First-principles data

compound, case, functional, remark, result
amorphous HfO2 surface with an OH density of 6.7 nm⁻², "reaction O-[C2H6ClSi]* + HfCl4 → O-HfCl3* + [C2H6ClSi]Cl at a full inhibitor layer of dichlorodimethylsilane (bound by SiMe2Cl2 + H* → SiC2H6Cl* + HCl; 3.3 per nm²), 10 Pa gas pressure, 1.19 nm² cell", transition-state theory on r2SCAN+rVV10, "not checked against measurements; from a constrained structure, not a true saddle; one patch of a glass that a learned potential made; with estimated vibrations", "log₁₀ of the net reaction rate per surface site (s⁻¹) at 150 °C, side reactions ignored -21.3; log₁₀ of the net reaction rate per surface site (s⁻¹) at 250 °C, side reactions ignored -17.5; log₁₀ of the net reaction rate per surface site (s⁻¹) at 350 °C, side reactions ignored -14.8"
pristine W(110), "reaction [C6H6N]* + HfCpCl3 → Cl* + [C6H6N]Hf(C5H5)Cl2* (HfCpCl3 = trichloro(cyclopentadienyl)hafnium) at a full inhibitor layer of aniline (bound by aniline → C6H6N* + ½ H2; 2.7 per nm²), in-plane cell area 1.48 nm²", optB88-vdW//r2SCAN+rVV10, not checked against measurements, "reaction energy before product desorption, relative to the separated reactants -0.89 eV"
pristine Cu(111), "dicarbonyl(cyclopentadienyl)(ethyl)ruthenium adsorbed on a full inhibitor layer of butanethiol (bound by BuSH → C4H9S* + ½ H2; 6.1 per nm²), in-plane cell area 1.48 nm²", r2SCAN+rVV10, -, min. d(H···H) between adsorbate and inhibitor 2.36 Å; vertical distance of the precursor's Ru above the undisturbed layer's highest heavy atom 3.8 Å; net molecular charge in the adsorbed state (Bader partitioning) -0.01 e
"hydroxylated monoclinic ZrO2(-111), with 4.5 bridging OH per nm², carrying the product of O-H* + Ru(PhEt)(Et-chd) → O-Ru(PhEt)(Et-chd·H)*", "reaction Ru(PhEt)(Et-chd·H)* + H2 → RuH(PhEt)(Et-chd·H)* + H* (with that H on an atom that held the fragment), 1.33 nm² cell", optB88-vdW//r2SCAN+rVV10, not checked against measurements; the reference surface relaxed to a lower form; the surface rearranged as it relaxed, "reaction energy from the separated reactants to the adsorbed products, with the surface annealed -0.15 eV"